Compound, Symmetry, System, Method, Remark, Result
bare NiAl(110), -, "C atom (bonded to 3 H and N; one of 3 alike) of intact adsorbed NMe3, coverage 1.08 per nm²", r2SCAN ΔSCF on r2SCAN+rVV10 geometries, not checked against measurements; the hole is probably overscreened in this small cell, "core-level C 1s binding-energy shift (relative to C bonded to 3 H and N in gaseous NMe3, after adding the adsorbate-free surface's work function) -0.44 eV; final-state (screening) part of the C 1s shift (relative to C bonded to 3 H and N in gaseous NMe3, after adding the adsorbate-free surface's work function) -2.14 eV"
amorphous SiO₂ surface with 4.1 OH groups per nm², -, "band of the rock of CH3 bonded to Si (the highest in wavenumber of 3 such; 2 modes per cell) at the reacting site before the step O-H* + O-SiMe2(NMe2)* → (O)2SiMe2* + HNMe2 (earlier: SiMe2(NMe2)2 binds at O-H and loses NMe2 as HNMe2), cell area 1.5 nm²", r2SCAN+rVV10, "such values missed their lab check in r2SCAN+rVV10; one small patch, and a learned potential made the glass", harmonic vibrational frequency (intensity-weighted average) 842 1/cm; vibrational wavenumber in the harmonic approximation with hydrogen exchanged for deuterium 741 1/cm
WOF₄, I4, -, rev-vdW-DF2, has imaginary modes, energy of a C2/m polymorph relative to this structure 0.033 eV atom⁻¹
N₂O/freestanding 1L-MoS₂ with V_S in the top S plane at a concentration of 1 per 16 sites of that plane, -, "coverage 0.72 per nm², reacted: split into N2 (unbound) and O (on Mo), 1 N-O bond opened", ωB97M-V//r2SCAN+rVV10, not checked against measurements; other products may be lower, reactive adsorption energy E_ads vs. gas-phase adsorbate (more negative = stronger binding) -5.53 eV
bare (110)-oriented molybdenum surface, -, "surface Mo atom (bonded to 10 Mo, and to O of the adsorbate; 0.1 Å above the adsorbate-free surface's top heavy atom; one of 2 alike) beside intact adsorbed tricarbonyl(1,3-cyclohexadiene)ruthenium, areal coverage of 0.89 per square nanometer", r2SCAN ΔSCF on r2SCAN+rVV10 geometries, "its lab check passed, but had no case like this", BE(Mo 3d5/2) relative to the Fermi edge with single-line experimental calibration 227.85 eV; ΔE_B(Mo 3d5/2) relative to the substrate line -0.04 eV; initial-state Mo 3d5/2 chemical shift referenced to the substrate signal 0.10 eV; final-state contribution to the Mo 3d5/2 core-level shift relative to the substrate peak -0.14 eV
monoclinic HfO₂, P2₁/c, "C at an interstitial site (Cᵢ), total magnetic moment 0 μB for q = +4 and 1 μB for q = +3, metastable configuration at q = +4", DD-r2SCAN, one charge is never the lowest (negative U), ΔQ (+4/+3) 3.18 amu^½ Å; maximum ionic displacement between the +4 and +3 charge states 0.39 angstrom
CH3C(O)2CHC(CH2)O adsorbed on Ru(10-15), -, -, rev-vdW-DF2, this method missed its lab check, "formation energy relative to CH₄(g), H₂O(g) and H₂(g) 2.98 eV"
Σ19 (532)[-111] symmetric tilt grain boundary in fcc Ag, -, -, r2SCAN, this method missed its lab check, GBE 0.545 J m-2; excess volume per unit interface area 0.29 angstrom
Ga-for-Te substitution in a freestanding monolayer of GaTe, -, -, dielectric-dependent range-separated hybrid r2SCAN, the defect holds the carrier little better than the perfect sheet does; such values missed their lab check, (2+/+) defect level above the top of the valence band -0.26 eV; (2+/+) defect level below the bottom of the conduction band 3.09 eV; (+2/+1) transition level referenced to vacuum -6.35 eV
an O vacancy in amorphous Ga-Zn oxide (Ga:Zn = 1:2), -, 156-atom sample no. 7, HSE06 (relaxed in HSE06) + transition-state theory with r2SCAN prefactors, a learned potential made the glass; not checked against measurements; corrected for the glass's own relaxation, "activation energy for defect diffusion (charge +2, 100–400 °C) 1.48 eV; log₁₀(D₀ / cm² s⁻¹) for charge state +2, 100–400 °C -0.4"
amorphous In-Zn oxide (In:Zn = 1:3), -, "O atom (neighbours Zn at 1.84 Å (which has 3 O), Zn at 2.00 Å (4 O), Zn at 2.04 Å (4 O), Zn at 2.06 Å (4 O); 2.66 Å from the defect) at an O vacancy holding two H (charge +1; as two H on metals; the missing O was bonded to 4 Zn; nearest metals Zn at 1.7 Å, Zn at 2.0 Å, Zn at 2.5 Å, Zn at 3.2 Å and Zn at 3.5 Å)", LAK on r2SCAN geometries, a learned potential made the glass; the structure isn't a minimum in HSE06; this form is never the stable one in HSE06, isotropic hyperfine interaction constant of the ¹⁷O nucleus -20.9 MHz; ¹⁷O HFC tensor principal value of least magnitude -8.9 MHz; principal value of A(¹⁷O) with the second-largest magnitude -9.1 MHz; largest-magnitude principal value of the ¹⁷O hyperfine tensor -44.5 MHz
GeSi₃, P4̄m2, "Si-site Au (Au_Si), ordered alloy, Wyckoff 2g, site coordination 2 Si + 2 Ge, d_avg = 2.38 Å", DD-RSH-CAM, this method missed its lab check on levels, full width at half maximum of the emission band at 300 K for hole capture at charge -1 0.16 eV
the gas-phase dissociative ionization e⁻ + RuOCl → RuO + Cl⁺ + 2 e⁻, -, -, PBE0-D3(BJ)//ωB97X-D3(BJ), not checked against measurements; a ground state's spin is unsure, thermodynamic energy threshold E_thr at 0 K 16.58 eV
amorphous 4:2:3 indium-gallium-zinc oxide, -, "O atom (bonded to 1 In, 1 Ga and 2 Zn; 2.95 Å from the defect) at an O vacancy holding one H (charge +1; as H on metal; the missing O was bonded to 2 In and 1 Ga; nearest metals Ga at 1.7 Å, In at 2.2 Å, In at 2.3 Å, Zn at 2.7 Å and Zn at 3.5 Å)", r2SCAN, "not checked against measurements; a learned potential made the glass; without the cell's charged background, about 0.2 eV higher per unit of positive charge; with the core hole its sign may differ", "initial-state contribution to the O 1s binding energy shift from the average over O atoms in the defect-free film 0.38 eV; initial-state contribution to the O 1s binding energy shift, referenced to the same atom with no defect present 0.15 eV"
the gas-phase reaction TiCl3(NEt2) → TiHCl3 + EtN=CHMe, -, -, transition-state theory on r2SCAN-D4//PBE0-D3(BJ), not checked against measurements; the saddle lies below the separated products, log10(k∞/s⁻¹) at 200 °C -8.8; log10(k∞/s⁻¹) at 300 °C -4.9; log10(k∞/s⁻¹) at 400 °C -2.2
OH-terminated amorphous Al₂O₃ (7.2 OH nm⁻²), -, "reaction O-[C2H5]* + MoO2Cl2 → O-MoOCl2(O[C2H5])* at a full inhibitor layer of iodoethane (bound by EtI + H* → C2H5* + HI; 4.5 per nm²), less one molecule per cell,, 1.11 nm² supercell", r2SCAN+rVV10, one patch of a glass that a learned potential made; the slab has a lower form, "transition-state C-O distance of the reacting pairs, shorter of the two 2.39 angstrom; larger reactive C-O separation at the transition state 2.40 angstrom; Mo–O distance between the reacting atoms in the transition state 1.93 angstrom"
the gas-phase reaction RuCp(allyl)(CO) + H2 → Ru(allyl)H(CO) + CpH, -, -, PBE0-D3(BJ), -, absolute value of the TS imaginary frequency 752 1/cm; breaking H-H bond length in the transition state 1.532 angstrom; TS Ru-C bond distance (cleaving bond) 2.480 angstrom; d(C-H) of the forming bond in the transition state 1.526 angstrom; d(Ru-H) of the forming bond in the transition state 1.604 angstrom
polar o-HfO₂ with 9.38% of the cations replaced by Ce, -, "σ = 0, Hf₂₉Ce₃O₆₄ SQS (one configuration), monodomain, direction 1 = longest axis, direction 3 = +P defined from the fluorite structure", HSE06, not checked against measurements, C11 356 GPa; C22 411 GPa; C33 405 GPa; C23 137 GPa; C13 108 GPa; C12 141 GPa
isolated neutral N–O diatomic system, -, lowest of the calculated electronic states, scalar-relativistic r2SCAN, -, HOMO eigenvalue at an interatomic distance of 0.25 Å -5.09 eV; HOMO eigenvalue at an interatomic distance of 0.3 Å -4.62 eV; HOMO eigenvalue at an interatomic distance of 0.35 Å -2.88 eV; HOMO eigenvalue at an interatomic distance of 0.4 Å -2.54 eV; HOMO eigenvalue at an interatomic distance of 0.45 Å -2.45 eV; HOMO eigenvalue at an interatomic distance of 0.5 Å -2.39 eV
an As dangling bond (backed by two Ga and one In) with added F near the interface of Al2O3 on In0.5Ga0.5As(110), -, "0.6 Å into the In0.5Ga0.5As from interface 1, the upper (110) face of In0.5Ga0.5As against Al2O3", TASK, one site in one model; shallow levels aren't counted; a lower structure may be missing; the passivant doesn't stay bonded at the defect; the defect moves or rebonds away from this site, stable charge state q for E_F anywhere in the In₀.₅Ga₀.₅As band gap -2 e
gas-phase abstraction Ir(MeCp)(cod) + H → Ir(cyclo[C(CH2)CHCHCHCH])(cod) + H2, -, "cod: 1,5-cyclooctadiene", transition-state theory with Eckart tunneling on PW6B95-D3(BJ)//ωB97X-D3(BJ), not checked against measurements, log10 of the high-pressure-limit rate constant (cm³ molecule⁻¹ s⁻¹) at 100 °C -13.5; log10 of the high-pressure-limit rate constant (cm³ molecule⁻¹ s⁻¹) at 200 °C -13.0; log10 of the high-pressure-limit rate constant (cm³ molecule⁻¹ s⁻¹) at 300 °C -12.7; log10 of the high-pressure-limit rate constant (cm³ molecule⁻¹ s⁻¹) at 400 °C -12.4
isolated neutral H–Ag diatomic system, -, "pair energy minus the sum of the isolated-atom energies, lowest state found", scalar-relativistic MP2, not checked against measurements, two-body interaction energy at 0.6 Å separation 56.22 eV; two-body interaction energy at 0.7 Å separation 30.78 eV; two-body interaction energy at 0.8 Å separation 16.85 eV; two-body interaction energy at 0.9 Å separation 8.834 eV; two-body interaction energy at 1 Å separation 4.062 eV; two-body interaction energy at 1.1 Å separation 1.191 eV
reaction Rh(hfac)* + O* → Rh(CF3C(O)CC(CF3)O)* + OH* on Rh(211), -, hfac: hexafluoroacetylacetonate, rev-vdW-DF2, this method puts whole depositions too far uphill, ΔE of reaction with adsorbates at infinite separation -0.06 eV
Ge, -, "substitutional B atom (B_Ge), tetrahedral T_d configuration in the -1 charge state, lattice fixed at experimental values", HSE06, -, "average B–Ge bond length (4 bonds of the defect B, 64-site supercell, single k-point) 2.150 angstrom"
gas-phase DEA reaction e⁻ + Mn₂(CO)₁₀ → Mn(CO)₅⁻ + Mn(CO)₅, -, -, ωB97M-V//ωB97X-D3(BJ), not checked against measurements, thermodynamic energy threshold E_thr at 0 K -0.61 eV
isolated neutral Na–Au diatomic system, -, "pair energy minus the sum of the isolated-atom energies, lowest state found", scalar-relativistic CCSD(T), not checked against measurements, two-body interaction energy at 1.1 Å separation 69.27 eV; two-body interaction energy at 1.2 Å separation 44.64 eV; two-body interaction energy at 1.4 Å separation 18.04 eV; two-body interaction energy at 1.5 Å separation 11.19 eV; two-body interaction energy at 1.6 Å separation 6.638 eV; two-body interaction energy at 1.8 Å separation 1.491 eV
Al, Fm-3m, "N-S pair (interstitial N and S off-centre on a vacant Al site), 108-site supercell", RPBE on rescaled r2SCAN geometries, "not checked against measurements; takes r2SCAN's k-mesh correction, which is too large for this functional; may include binding to the vacancy beside S; only an order of magnitude, with no vibrational entropy", "equilibrium log₁₀[c_pair/(c_1 c_2)] in dilute solution at 100 °C (c_1 and c_2 for unpaired atoms, all concentrations per host atom) 5.4; equilibrium log₁₀[c_pair/(c_1 c_2)] in dilute solution at 400 °C (c_1 and c_2 for unpaired atoms, all concentrations per host atom) 3.1"
amorphous In-Ga-Zn oxide (In:Ga:Zn = 3:1:2), -, "O atom (of a hydroxyl; neighbours Zn at 1.94 Å (which has 4 O), Zn at 2.11 Å (4 O), In at 2.30 Å (6 O); H at 0.975 Å; 0.98 Å from the defect) at interstitial H (charge +1; as a hydroxyl; nearest metals Zn at 2.3 Å, Zn at 2.5 Å, Zn at 2.5 Å, In at 2.6 Å and In at 2.7 Å)", LAK ΔSCF on r2SCAN geometries, "a learned potential made the glass; without the cell's charged background, about 0.2 eV higher per unit of positive charge", "E_B(O 1s) − ⟨E_B(O 1s, defect-free film)⟩ 2.11 eV"
ZnO, -, "Zn-site Nb (Nb_Zn), charge +3, atom: Zn with 3 O at 1.90 Å, 5.4 Å from the defect", PBEsol ΔSCF on r2SCAN geometries, "such values missed their lab check, which had only other elements", Zn 2p core-level binding energy shift from the defect-free crystal 1.56 eV
"O-covered RuAl(110) (CsCl structure type), 15.9 O atoms nm⁻², random deposition followed by annealing", -, "averaged over 2 configurations, surface cell area 101 Å²", r2SCAN, not checked against measurements, fraction of reflected electrons with conserved in-plane wavevector 0.49; interband reflection fraction for electrons 0.43
SiO surface species on tetragonal MoSi₂(110) with Mo and Si in the outermost layer, -, -, rev-vdW-DF2, this method missed its lab check, "adsorption energy E_ads (negative = bound) -2.40 eV; formation energy relative to H₂O(g), SiH₄(g) and H₂(g) -1.09 eV"
amorphous Ga-Zn oxide (Ga:Zn = 1:1), -, "Ga atom (bonded to 4 O; 3.57 Å from the defect) at an O vacancy holding one H (charge +1; as H on metal; the missing O was bonded to 2 Ga and 2 Zn; nearest metals Zn at 1.8 Å, Zn at 2.0 Å, Ga at 2.5 Å, Zn at 3.0 Å and Ga at 3.0 Å)", r2SCAN, "not checked against measurements; a learned potential made the glass; without the cell's charged background, about 0.2 eV higher per unit of positive charge; with the core hole its sign may differ", "initial-state contribution to the Ga 1s binding energy shift from the average over Ga atoms in the defect-free film -0.01 eV; initial-state contribution to the Ga 1s binding energy shift, referenced to the same atom with no defect present -0.10 eV"